First-principles data

## Sr4BiTe2Br [No. 139], neutral Br_Bi, periodic cell with 32 atoms
DFT (LDA) results
calculated widest gap near the Fermi level: 0.905 eV
calculated gap between filled and empty levels: 0.000 eV

## Y4ScSe7 [No. 8], neutral V_Y (site 1 of 4), 36-atom supercell, referenced to the pure elements
DFT-r2SCAN results
defect formation energy: 3.48 eV

## ZrWSi, (001) film, about 8 Å thick (on the ordered crystal's own axes), with Hf for the outermost Zr
DFT-PBEsol results
mean distance to the nearest neighbour: 2.583 Å
height between the outermost atoms: 6.439 Å
distance from a replaced site to the nearest atom of the rest of the film: 2.732 Å

## K2PdS2 [No. 36], (010) slab, 17.2 Å slab
DFT-r2SCAN results
calculated band gap: 0.39 eV

## YZnGa3, (100) film, about 8 Å thick, with In for the outermost Ga
DFT-PBEsol results
mean distance to the nearest neighbour: 2.635 Å
height between the outermost atoms: 7.271 Å
distance from a replaced site to the nearest atom of the rest of the film: 2.528 Å

## Ca2Pd6Si [No. 166], (0001) slab, 10.1 Å slab
HISS results
work function: 4.35 eV

## Au6Ag2In [No. 12], (100) slab, 8.7 Å slab
DFT-HSE06 results
calculated band gap: 0.00 eV

## Mg3Zn2In [No. 123], (110) slab, 4.6 Å slab
HISS results
remark: doubtful
density of states within about 0.2 eV of the Fermi level: 0.450 states/eV per atom

## Ti2PdIn [P4/mmm]
DFT-PBEsol results
density of states within about 0.4 eV of the Fermi level: 1.153 states/eV per atom

## SnCuCr4Se8 [No. 119], Te_Se (next to 3 Cr and 1 Cu), substitution level 1/16
DFT-r2SCAN results
density of states within about 0.4 eV of the Fermi level: 0.206 states/eV per atom
spin polarisation near the Fermi level: 40.81 %
net spin moment of the cell: 24 μB
largest spin moment on one atom: 3.141 μB

## ilmenite-type nickel titanate, Mg_Ni, substitution level 1/8
optPBE-vdW results
remark: not the ground state; doubtful: it includes the strain energy of another functional's geometry
substitution energy: -4.65 eV

## Mg3Y3CuZnGa [No. 143], neutral Ga_Y, periodic cell with 27 atoms
DFT-PBEsol results
density of states within about 0.4 eV of the Fermi level: 0.692 states/eV per atom

## Zn4S3Te [No. 8], Cl_S (site 5 of 6), substitution level 1/12
DFT-HSE06 results
substitution energy: 1.79 eV

## TaPtS2Se2 [No. 8], freestanding sheet, layer count 2
HSE12s results
remark: doubtful
work function: 4.76 eV

## Sc4IrPt2Zn [No. 166], Mg_Sc (8-fold site), substitution level 1/16
DFT-HSE06 results
substitution energy: 0.66 eV

## Sn2PtS5Se, neutral V_S (site 3 of 5) in a sheet, periodic cell with 27 atoms
optB88-vdW results
remark: doubtful
electron affinity: 4.86 eV

## Zr5Te6 [No. 164], S_Te (site 3 of 3), substitution level 1/18
DFT (LDA) results
density of states within about 0.4 eV of the Fermi level: 0.619 states/eV per atom

## Sr10Si10O [No. 12], Ba_Sr (14-fold site), substitution level 1/20
rMS-RPBEl results
remark: doubtful: it includes the strain energy of another functional's geometry
substitution energy: 0.63 eV

## Cs2SnZn2Te4 [No. 12], (010) slab, 6.7 Å slab
N12-SX results
ionization potential: 3.10 eV

## La2H2Cl3I [No. 156], Br_Cl (site 2 of 3), substitution level 1/12
DFT (LDA) results
calculated widest gap near the Fermi level: 3.417 eV
calculated gap between filled and empty levels: 3.417 eV

## CoIn4 [No. 166]
DFT-PBEsol results
density of states within about 0.4 eV of the Fermi level: 0.474 states/eV per atom

## V3Te2 [No. 139], freestanding sheet, 1 monolayer
PET-OMAD-S (machine-learned potential) results
remark: doubtful: it includes the strain energy of another functional's geometry
energy of formation: -0.18 eV per atom

## Cu2AlGaTe4 [C2]
DFT-PBEsol results
volume: 26.9 Å³ per atom

## Pb2PdCl6 [No. 14]
DFT-HSE06 results
calculated smallest direct gap: 3.170 eV

## LiAg3ZrSe4 [No. 215]
DFT-PBEsol results
hole mass (harmonic mean over directions): 0.570 m_e

## Ga7P2As4Sb [R3m]
DFT-r2SCAN results
calculated gap between filled and empty levels: 0.198 eV

## Ce2Mn3FeGe4 [No. 21]
PET-OMat-S (machine-learned potential) results
volume: 17.2 Å³ per atom

## RbGd2CuS4 [No. 63], Br_S (next to 2 Cu), substitution level 1/16
DFT-PBEsol results
remark: doubtful
net spin moment of the cell: 55.89 μB
largest spin moment on one atom: 6.899 μB

## Y2InN [No. 166], C_N, substitution level 1/7
rev-vdW-DF2 results
remark: doubtful: it includes the strain energy of another functional's geometry
substitution energy: 2.62 eV

## 2H-niobium ditelluride, neutral Te_Nb, Te-rich limit, 24-atom supercell
PET-OMat-S (machine-learned potential) results
remark: doubtful: it includes the strain energy of another functional's geometry
defect formation energy: 1.28 eV

## AgGaSe2O8 [No. 12]
DFT-r2SCAN results
shear modulus (Hill average): 27.55 GPa
Young's modulus (Hill average): 69.96 GPa
Poisson's ratio (Hill average): 0.270
longitudinal speed of sound in a polycrystal: 4.260 km/s
transverse speed of sound in a polycrystal: 2.392 km/s
elastic Debye temperature: 334.3 K

## Ta4Ga2C [No. 55]
r2SCAN+SOC results
density of states within about 0.4 eV of the Fermi level: 0.450 states/eV per atom